A H interstitial paired with Cu on the Zn site (H_i–Cu_Zn) in B4 zinc monoxide (charge +1, spin 1/2, about Cs symmetry, nucleus: Zn with 4 O at 1.97 to 2.02 Å, 3.56 Å from the atom with the most spin) was studied in HSE, where its eQV_zz/h (⁶⁷Zn) equals 6.55 MHz, its ηQ equals 0.63, its net spin within the atom's Voronoi cell equals 0.004 electrons, its p contribution to the site's PAW-sphere spin magnetisation equals 0.002 electrons and its d-orbital spin population in the atom's PAW sphere equals 0.002 electrons.